First-principles data

[rev-vdW-DF2//r2SCAN+rVV10] hydroxylated α-Al2O3(0001), with 15.3 bridging OH per nm², reaction O-H* + O-InMe2* → (O)2InMe* + CH4 (later ligand exchange; following O-H* + InMe3 → O-InMe2* + CH4; the grafted In is bonded to one O and one OH of the surface), 1.37 nm² cell (remark: r2SCAN+rVV10 missed its lab check on barriers): activation barrier = 0.96 eV, reverse barrier (from the adsorbed products) = 1.54 eV
[ωB97M-V//r2SCAN+rVV10] Si(100)-(2×1):F with one F on each dimer atom, etch step (*Si)2(*SiF)SiF + HF(g) → (*Si)(*SiF)SiF2 + *SiH (HF breaking the Si-Si back bond), 1.18 nm² cell (remark: r2SCAN+rVV10 missed its lab check on barriers): activation barrier (from the adsorbed state) = 1.73 eV, transition-state energy (relative to the separated reactants) = 1.32 eV, reverse barrier = 2.15 eV
[ωB97M-V//r2SCAN+rVV10] SiO2(101) surface (α-cristobalite) bearing 4.9 OH/nm² as single silanols, reaction O-SiH2I* + O3 → O-SiHI(OOOH)* (oxidant's insertion; following O-H* + SiH2I2 → O-SiH2I* + HI; the grafted Si is bonded to one O of the surface), 1.63 nm² cell (remark: not checked against measurements; one determinant describes ozone poorly): activation barrier (from the adsorbed state) = 0.43 eV, transition-state energy (relative to the separated reactants) = 0.34 eV, reverse barrier = 4.37 eV, overall barrier (largest rise from any state to a later one) = 0.43 eV
[r2SCAN on r2SCAN+rVV10 geometries] amorphous Ga2O3, reaction Ga-O + H2O → Ga-OH + H-O of one molecule with one Ga-O bond, at one 1.89 Å bond picked for a low transition state, with the attacked Ga bonded to 5 O, and the leaving O to 3 Ga at angles of 103° and 118° to the bond (remark: barely checked against measurements; a learned potential made the glass; other bonds change too; probably about 0.2 eV too low, to judge by coupled cluster on molecules; the search is unsure in glasses with a metal; next to no barrier is left with zero-point energy): activation barrier (from the molecule's lowest state beside the bond) = 0.00 eV
[rev-vdW-DF2//r2SCAN+rVV10] (0001)-oriented β-Si3N4 covered by NH2 and NH species at respective areal densities of 6.0 and 6.0 per nm², etch step (*N)2(*NH)Zr(NH2) + HF(g) → (*N)2(*NH)ZrF + NH3(g) (HF replacing NH2; Zr in place of the reacting Si atom; the site also has a dative bond to *NH), 1.50 nm² cell (remark: r2SCAN+rVV10 missed its lab check on barriers; a barrierless path may exist; a higher saddle may lie on the way; the saddle covers only a later part of the step; the saddle may be that of another motion): activation barrier (from the start of the path) = 0.28 eV, transition-state energy (relative to the separated reactants) = -1.59 eV, overall barrier (largest rise from any state to a later one, desorption included) = 0.50 eV
[optB88-vdW//r2SCAN+rVV10] bare Pt(111) slab, reaction Mo(NtBu)2(NMe2)2 → Mo(NtBu)2(NMe2)* + NMe2* (Mo(NtBu)2(NMe2)2 = bis(tert-butylimido)bis(dimethylamido)molybdenum), 1.07 nm² cell (remark: r2SCAN+rVV10 missed its lab check on barriers; its electronic state is in doubt; the saddle may be that of another motion): activation barrier (from the adsorbed state) = 0.36 eV, transition-state energy (relative to the separated reactants) = -2.76 eV
[ωB97M-V//r2SCAN+rVV10] monoclinic ZrO2(-111) ALD starting surface with 4.5 bridging hydroxyls (OH) per nm², reaction O-H* + (O)2Zr(C5H5)(NMe2)* → (O)3Zr(C5H5)* + HNMe2 (later ligand exchange; following O-H* + ZrCp(NMe2)3 → O-Zr(C5H5)(NMe2)2* + HNMe2 and then O-H* + O-Zr(C5H5)(NMe2)2* → (O)2Zr(C5H5)(NMe2)* + HNMe2; the grafted Zr is bonded to three O of the surface), 1.33 nm² cell (remark: r2SCAN+rVV10 missed its lab check on barriers): activation barrier = 1.27 eV, reverse barrier (from the adsorbed products) = 0.81 eV, overall barrier (largest rise from any state to a later one, desorption included) = 1.62 eV
[rev-vdW-DF2//r2SCAN+rVV10] Si(110) with all other surface sites terminated by H, reaction CH3* + H* → CH4(g) (recombinative desorption) at two top atoms that surface each other across a trough (Si-CH3 and Ge-H), 1.25 nm² cell (remark: r2SCAN+rVV10 missed its lab check on barriers): activation barrier (from the start of the path) = 2.37 eV, reverse barrier (from the adsorbed products) = 0.77 eV
[HSE06-D3(BJ)//r2SCAN+rVV10] hydroxylated (-111) surface of monoclinic HfO2, bearing 2.3 terminal and 2.3 bridging OH groups per square nanometre, reaction O-H* + SiMe3(NC4H8) → O-SiMe3* + pyrrolidine (first ligand exchange), 1.31 nm² cell (remark: r2SCAN+rVV10 missed its lab check on barriers; a lower path may exist; the barrier may be largely the molecule's release from another site): activation barrier (from the adsorbed state) = 1.12 eV, transition-state energy (relative to the separated reactants) = -0.35 eV, reverse barrier (from the adsorbed products) = 1.43 eV, overall barrier (largest rise from any state to a later one, desorption included) = 1.12 eV
[HSE06-D3(BJ)//r2SCAN+rVV10] bare (111)B face of GaAs reconstructed with 2×2 periodicity, reaction AsH3(g) → AsH2* + H* (dissociative adsorption) at two atoms of one trimer (bare As and bare As), 1.66 nm² cell (remark: r2SCAN+rVV10 missed its lab check on barriers): activation barrier (from the adsorbed state) = 2.07 eV, transition-state energy (relative to the separated reactants) = 1.65 eV, reverse barrier = 2.09 eV, overall barrier (largest rise from any state to a later one) = 2.07 eV
[HSE06-D3(BJ)//r2SCAN+rVV10 with a ωB97M-V cluster correction] H-covered Ge(111) with one adatom bound to each topmost Ge, etch step (*Ge)3GeH + HF(g) → (*Ge)3GeF + H2(g) (HF replacing H), 1.25 nm² cell (remark: r2SCAN+rVV10 missed its lab check on barriers): activation barrier (from the adsorbed state) = 1.58 eV, transition-state energy (relative to the separated reactants) = 1.46 eV, reverse barrier (from the adsorbed products) = 1.83 eV
[ωB97M-V//r2SCAN+rVV10] H-covered AlN(0001), reaction SiH4(g) + H* → SiH3* + H2(g) (exchange with a surface group; the molecule's H atom bonds to the surface group's H atom, and the rest of the molecule stays on the surface) at a surface Al atom, H on three top atoms in four, 1.00 nm² cell (remark: not checked against measurements): activation barrier (from the adsorbed state) = 1.48 eV, transition-state energy (relative to the separated reactants) = 0.52 eV, reverse barrier (from the adsorbed products) = 1.29 eV